DFT results

We ran PBEsol on h-BN-like GaN with 16.7% Y substitution on the cation sublattice, layers constrained to be planar (clamped to the wurtzite phase's (0001) plane at +3% biaxial strain, one quasi-random Ga40Y8N48 cell) (remark: not checked against measurements) and found that its energy relative to the wz film is 297.6 meV per formula unit.

When AlN(10-10), with one OH on each top Al and one H on each top N, after adsorbing 6.5 HF per nm² (0.93 nm² cell) is calculated with HSE06//r²SCAN+rVV10 (remark: a rebuilt layer, which a real surface needn't reach; the starting surface has a lower form), the E_v of the slab's upper half relative to E_vac is -6.10 eV and the conduction band minimum of the slab's upper half relative to vacuum is -0.70 eV.

We ran r2SCAN on an O atom (bonded to 2 In and 2 Ga; to 1 In and 2 Ga without the defect; 3.86 Å from the defect) at an O vacancy holding one H (charge +1; as H on metal; the missing O was bonded to 3 Ga; nearest metals Ga at 2.0 Å, Ga at 2.2 Å, Ga at 2.7 Å, Ga at 3.0 Å and Ga at 3.3 Å) in amorphous In-Ga oxide (In:Ga = 1:5) (remark: such values missed their lab check; a learned potential made the glass; includes a lasting rearrangement of the glass; the sign means little, as η is near 1) and found that its oxygen-17 quadrupolar coupling C_Q is 1.93 MHz and its EFG asymmetry parameter η is 0.96.

We ran detailed balance with unit sticking on r²SCAN+rVV10//rev-vdW-DF2 on AlCpCl2 adsorbed on Al/Co-terminated CoAl(110) (remark: the same calculation in rev-vdW-DF2 missed its lab check on binding energies; the slab's lower magnetic state isn't used) and found that its log10(k_des/s⁻¹) at 200 °C is -19.5, its log10(k_des/s⁻¹) at 300 °C is -12.8 and its log10(k_des/s⁻¹) at 400 °C is -8.1.

We ran PBEsol on oxygen at the Σ9 (114)[1-10] symmetric tilt grain boundary in fcc copper (one solute atom per 1.08 nm²) (remark: only its sign in r2SCAN was checked against measurements) and found that its Rice-Wang change in cleavage work per impurity atom (negative when embrittling), impurity left in place on cleavage is -1.44 eV.

When gaseous Mo(NtBu)2(NH2)2⁻ (doublet, anion of: diamidobis(tert-butylimido)molybdenum) is calculated with ωB97X-D3(BJ), the E_ZPE is 8.213 eV.

When the etch step *MoO + *O → MoO2(g) (the Mo is an adatom, and takes O from the terrace) on Mo(110) with a terrace O density of 0.9 per nm² (1.12 nm² cell) is calculated with RPBE//r²SCAN+rVV10 (remark: not checked against measurements; a higher saddle may lie on the way; its electronic state is in doubt; other bonds change too), the activation energy is 0.50 eV and the activation energy of the reverse reaction, measured from the adsorbed products is 0.41 eV.

We ran rev-vdW-DF2 on r²SCAN+rVV10 geometries on one Bi atom on free-standing graphene with a six-atom hole (one ring) whose 6 rim atoms each carry one F (remark: not checked against measurements; a trap on the path costs more to leave; the highest hop lies on one face, not in the crossing) and found that its trans-sheet penetration energy barrier measured from the as-landed position is 1.18 eV.

When Sn_Si in CoSi2(111) (Si termination, depth 4.5 Å) is calculated with rev-vdW-DF2 (remark: this method missed its lab check on pure metals; the thin clean slab is slightly more stable with its upper planes slid), the ΔE_sub for host + α-Sn(s) → Sn-substituted host + Si(s) is 1.70 eV and the segregation energy relative to the equivalent site 6.1 Å below the surface (negative if this site is favored) is 0.00 eV.

When MoO2Cl2 adsorbed on a full inhibitor layer of benzotriazole (bound by benzotriazole + OH* → C6H4N3* + H2O; 3.6 per nm²) on amorphous Al2O3 with 7.2 OH per nm² (1.11 nm² cell) is calculated with rev-vdW-DF2//r²SCAN+rVV10 (remark: not checked against measurements; one patch of a glass that a learned potential made; the slab has a lower form), the molecular ΔE_ads (negative for binding) is -0.41 eV.

We ran harmonic transition-state theory on optB88-vdW//rev-vdW-DF2 on AlH(CH3)2* → Al(CH3)2* + H* on Al/Rh-terminated RhAl(110) (remark: the same calculation in rev-vdW-DF2 missed its lab check on barriers) and found that its log10 k_b (s⁻¹ per site, unit coverages) at 300 °C is 13.1 and its log10 of the reaction probability per gas-surface collision at 300 °C is 0.0.

We ran RPBE//r²SCAN+rVV10 on the reaction Si-H* + Hf(MeCp)2Me(OMe) → Si-Hf(MeCp)2(OMe)* + CH4 (ligand exchange on a hydrogen-ended surface) on H-covered Si(100)-(2×1) at 1 ML (one H per dimer atom) (1.18 nm² cell) (remark: not checked against measurements) and found that its pre-reaction adsorption energy, negative when bound is 0.48 eV, its reaction energy with both reactants and products at infinite separation is 0.03 eV, its reaction energy at the most stable site found, from separated reactants to separated products is -0.09 eV and its ΔE_rxn from the separated reactants to the adsorbed products, prior to desorption is 1.02 eV.

We ran PBEsol on trigonal SiO2 (space group P3_121) (α-quartz structure, in biaxial tension in (0001), equal strains in the plane, free along its normal) (remark: past the first instability in r2SCAN) and found that its true stress averaged over the two in-plane directions at ε_biax = 34% is 47.4 GPa, its true stress averaged over the two in-plane directions at ε_biax = 36% is 50.0 GPa, its true stress averaged over the two in-plane directions at ε_biax = 38% is 52.2 GPa and its true stress averaged over the two in-plane directions at ε_biax = 39% is 52.3 GPa.

When a Si dangling bond (backed by two Si and one O) with P in place of the Si near the interface of HfO2 on Si(001) (0.5 Å into the Si from interface 1, the upper (001) face of Si against HfO2) is calculated with HSE06 (remark: one site in one model; one charge is only metastable; this method missed its lab check), the thermodynamic transition level ε(0/-1) relative to the Si valence band maximum is 1.29 eV.

When vacancy-mediated As diffusion on the Si sublattice in C54 TiSi2 (path: the lowest for long-range travel along one line) is calculated with PBEsol (remark: a rival form or path lies close; not checked against measurements), the lowest principal value of the migration dipole tensor, P_saddle − ⟨P_ground⟩ with the ground state averaged over its orientations (positive when it dilates the lattice) is 1.5 eV, the intermediate principal value of the saddle-point elastic dipole tensor relative to the orientation-averaged ground state (positive = expansive) is 3.9 eV and the largest principal value of the saddle-point elastic dipole tensor relative to the orientationally averaged ground-state dipole tensor (positive for lattice expansion) is 4.8 eV.

We ran r²SCAN on HSE06 geometries on a substitutional N impurity at the O site in monoclinic HfO2 (charge +2, spin 1/2, on the O site with 3 Hf at a mean 2.08 Å, about C1 symmetry, nucleus: N with 1 O at 1.39 Å and 2 Hf at 2.14 to 2.24 Å, part of the defect and with the most spin) and found that its ¹⁴N nuclear quadrupole coupling constant is -7.10 MHz and its spin-up minus spin-down electron count in the atom's Voronoi cell is 0.766 electrons.

When a surface Ru atom (bonded to 9 Ru, and to 2 C of the adsorbate; 1.0 Å below the adsorbate-free surface's top heavy atom) beside intact adsorbed 1,3-dimethylimidazol-2-ylidene on (2×2)-O_hcp/Ru(0001) at θ_O = 0.25 (coverage 0.99 per nm²) is calculated with PBEsol ΔSCF on r²SCAN+rVV10 geometries (remark: its lab check passed, but had no case like this; a bond of the surface opens), the Ru 3d5/2 binding energy (referenced to the Fermi level, calibrated to one measured line) is 279.89 eV and the ΔE_B(Ru 3d5/2) relative to the substrate line is -0.10 eV.

We ran PBEsol + Landauer transport on Ti_Al substitution at the (101)[010] STGB in θ-CuAl2 (4.34 solute atoms per nm²) (remark: the same calculation in r2SCAN missed its lab check on pure metals' clean boundaries; a lower structure of the clean boundary exists; may not be converged) and found that its segregation-induced change in GB specific resistance is 0.603 fΩ m², its resistance–area product (RA) is 1.24 fΩ m², its mean probability of electron backscattering at the interface is 55.6 % and its area-normalised Landauer conductance, G/A is 0.4486 ×10¹⁵ S/m².

When acetic acid adsorbed on Ge(100)-(2×1), with one H on each dimer atom (coverage 0.78 per nm², intact) is calculated with r²SCAN+rVV10, the net Bader charge of the adsorbate is -0.03 e and the ΔE_vac on adsorption is -0.37 eV.

We ran PBEsol on 5-atom Mo nucleus on a W(110) substrate (unreacted with the surface) (remark: the same calculation in r2SCAN+rVV10 missed its lab check) and found that its energy of the heaped or upright form less the flat-lying form is 1.79 eV.

When the complex formed by a substitutional Li impurity at the Ga site and a vacancy on the O sublattice in monoclinic Ga2O3 (in its lowest form at each charge) is calculated with DD-r²SCAN (remark: not checked against measurements), the relaxation volume of the defect with charge 0 is 1.4 Å3, the slope of the defect formation energy versus biaxial strain in the (001) plane (tensile positive) for charge state 0 is -17 meV/% and the dE_f/dε (uniaxial stress ∥ [100], tensile ε > 0, q = 0) is 35 meV/%.

We ran CCSD(T)//ωB97X-D3(BJ) on gaseous BEtCl2 (name: dichloro(ethyl)borane) and found that its vertical IE is 11.38 eV and its IE_ad is 10.43 eV.

When scission of chemisorbed SiFCH3 into adsorbed CH3 and adsorbed SiF on CsCl-type RuSi(110) with Ru/Si termination is calculated with rev-vdW-DF2, the r(C···Si) of the scissile bond in the transition structure is 2.22 Å, the magnitude of the imaginary frequency at the transition state in the rigid-slab approximation is 206 cm^-1, the net Bader charge of the adsorbate at the transition state is 0.04 e and the zero-point energy contribution to the forward activation barrier is -0.03 eV.

When Cl on O's site in amorphous In-Ga-Zn oxide (In:Ga:Zn = 1:3:2) (at an O site originally bonded to Ga at 1.89 Å, Zn at 1.99 Å, Zn at 1.99 Å, Zn at 2.00 Å, Fermi level at the conduction band minimum, against ½Cl2 and ½O2) is calculated with DD-PBE0 (remark: a learned potential made the glass; not checked against measurements; one site in one model; includes a lasting rearrangement of the glass), the formation energy in charge state +1 is 2.54 eV.